Calculated properties

crystal; space group; system; theory; remark; result; observed
AlB2; P6/mmm; -; r2SCAN+rVV10; -; "modulus of rigidity 127 GPa; Young's modulus E 312 GPa"; Young's modulus 500 GPa (single crystal, platelets, tensile, in platelet plane)
orthorhombic MgB₂C₂; Cmce; -; r²SCAN; -; net magnetization 0.0 μ_B/atom; -
orthorhombic SrPrCuSe₃; Pnma; -; r2SCAN+rVV10; 4f moments left out; net magnetization 0.0 μ_B/atom; -
monoclinic TlAg₁₁V₁₂F₇₂; C2/m; -; r²SCAN; -; enthalpy of formation -2.6 eV/atom; -
tetragonal Al₄GeSb₂Te; I4̄2m; -; r2SCAN+rVV10; -; "ρ 4.11 g/cm³; energy relative to competing phases 5 meV/atom; cohesive energy Ec 3.62 eV/atom"; -
tetragonal PdSe; P4₂/m; -; r2SCAN+rVV10; with most of the surface rearranged; "crystal elongation from the Wulff construction 1.04; flatness of the minimum-surface-energy crystal shape 1; surface area fraction of the dominant form on the equilibrium crystal shape 23 %; Wulff-averaged surface energy 0.969 J m-2; 5 nm particle formation energy -0.231 eV/atom; sphericity Ψ of the equilibrium particle shape 0.98"; -
orthorhombic MgCu₂₄Al₇; Imm2; Mg in dilute solid solution; r²SCAN; -; "solution energy E_sol of the solute -0.02 eV; dopant solution energy at the solubility limit 0.27 eV; volume change per dopant atom 3.1 Å^3; solute-vacancy binding energy 0.12 eV"; -
triclinic KLiSe₂O₇; P1̄; -; r²SCAN; -; "self-trapped hole (STH) level above Ev 2.42 eV; hole self-trapping energy 0.967 eV"; -